DFT results

Calculations on a bilayer of WSiGeN4 (N-Si-N-W-N-Ge-N from the bottom) midway between AbBcBbA BaAcAaB and AbBcBbA CbBaBbC stacking (stacking sequence read from the bottom up, capital letters denote anions) with rev-vdW-DF2 (remark: not checked against measurements) yield an energy relative to AbBcBbA BaAcAaB stacking of 33.62 meV per unit cell, an interlayer separation measured between the facing planes of atoms of 3.038 Å and a change in electrostatic potential from the bottom vacuum to the top vacuum of -1012.9 mV. With r2SCAN+rVV10, we obtain for a bilayer of MoSiGeN4 (N-Ge-N-Mo-N-Si-N from the bottom) on MoSiGeN4 (N-Si-N-Mo-N-Ge-N from the bottom) in AbBcBbA CbBaBbC stacking (stacking sequence read from the bottom up, capital letters denote anions) (remark: not checked against measurements) an energy relative to AbBcBbA BaAcAaB stacking of 37.37 meV per unit cell, an interlayer separation measured between the facing planes of atoms of 2.943 Å, an interlayer shear mode frequency in the rigid-layer approximation of 11.9 cm-1 and an ω_LBM (rigid layers) of 29.7 cm-1.